Calculated properties

PBEsol on r²SCAN geometries run on clean (111) surface of platinum, one impact of a neutral 14.3 eV Xe atom, angle to normal: 45°, impact parameters: 1.17 Å and 1.94 Å (two top-layer Pt atoms), slab temperature: 0 K, time: at max. force on projectile (remark: not checked against measurements; one trajectory, not a mean) finished: potential energy relative to the slab at rest and the projectile at infinity = 5.29 eV
PBEsol on r²SCAN geometries run on MoS2 monolayer, one impact of a neutral 15 eV Ar atom, incident along the normal, on a line that passes 1.44 Å from S at the top and 1.89 Å from S at the top, slab at 0 K, at the moment of the greatest force on the projectile (remark: not checked against measurements; one trajectory, not a mean) finished: potential energy relative to the slab at rest and the projectile at infinity = 6.84 eV
r²SCAN+rVV10 on r²SCAN geometries run on clean (110) surface of molybdenum, one impact of a neutral 15 eV Ar atom, incident along the normal, aimed at a point 0.1 Å from the middle of the widest gap between the top atoms, on a line that passes 1.56 Å from Mo at the top and 1.72 Å from Mo at the top, slab at 0 K, at the moment of the greatest force on the projectile (remark: not checked against measurements; one trajectory, not a mean) finished: potential energy relative to the slab at rest and the projectile at infinity = 10.08 eV
PBEsol on r²SCAN geometries run on clean (110) surface of tungsten, one impact of a neutral 5 eV F atom, normally incident on a substrate at 0 K, aimed 0.1 Å off the outermost tungsten atom, along a line 0.10 Å from top-layer tungsten and 1.48 Å from tungsten 2.1 Å beneath the top, when the projectile experiences its largest force (remark: not checked against measurements; one trajectory, not a mean) finished: potential energy relative to the slab at rest and the projectile at infinity = 4.13 eV
DFT-r2SCAN run on Si(100)-(2×1):F with one F per dimer Si atom, one impact of a neutral 35 eV Ar atom, incident along the normal, on a line that passes 1.31 Å from Si 2.5 Å below the top and 0.63 Å from Si 3.9 Å below the top, slab at 0 K, at the moment of the greatest force on the projectile (remark: not checked against measurements; one trajectory, not a mean) finished: potential energy relative to the slab at rest and the projectile at infinity = 18.33 eV
DFT-r2SCAN run on bare monoclinic HfO2(-111) slab, one impact of a neutral 25 eV Ar atom, incident along the normal, aimed at a point 0.1 Å from the highest atom, which is O, on a line that passes 0.10 Å from O at the top and 1.82 Å from Hf 0.9 Å below the top, slab at 0 K, at the moment of the greatest force on the projectile (remark: not checked against measurements; one trajectory, not a mean) finished: potential energy relative to the slab at rest and the projectile at infinity = 10.02 eV
RPBE on r²SCAN geometries run on clean (111) surface of copper, one impact of a neutral 15 eV Ar atom, normally incident on a substrate at 0 K, aimed 0.1 Å off the outermost copper atom, along a line 0.10 Å from top-layer copper and 1.36 Å from copper 2.1 Å beneath the top, when the projectile experiences its largest force (remark: not checked against measurements; one trajectory, not a mean) finished: potential energy relative to the slab at rest and the projectile at infinity = 10.97 eV
DFT-r2SCAN run on rearranged form of amorphous Si3N4 with NH2 and NH, one impact of a neutral 15 eV Ar atom, incident along the normal, aimed at a point 0.1 Å from the middle of the widest gap between the top atoms, on a line that passes 1.87 Å from H 2.1 Å below the top and 0.54 Å from N 3.1 Å below the top, slab at 0 K, at the moment of the greatest force on the projectile (remark: not checked against measurements; one trajectory, not a mean; a learned potential made the glass) finished: potential energy relative to the slab at rest and the projectile at infinity = 6.13 eV